Calculated properties

* thermal ALD of Ni2Al3 on Al-terminated Ni2Al3(10-11) from Ni(Me-amd)2, then Al(N(CH3)2)3, then H2, doses: 10 Pa for 2 s then 100 Pa for 10 s then 100 Pa for 10 s, with 5 s purges, Me-amd: N,N'-dimethylacetamidinate: a mean-field microkinetic model on r2SCAN+rVV10//rev-vdW-DF2 (worse than guessing on published processes) (remark: this model missed its lab check; growth from the precursor alone may be false; the precursor already loosens a ligand as it lands; the model has no sink for the precursor's carbon, so any that stays limits growth; saturation is unsure, as dense layers rebuild the surface; unlimited, CVD-like growth from an endless supply of gas, off the film's composition, with solid C favoured) net Al GPC at 400 °C 0.00 atoms/nm², net Ni GPC at 400 °C 63000 atoms/nm²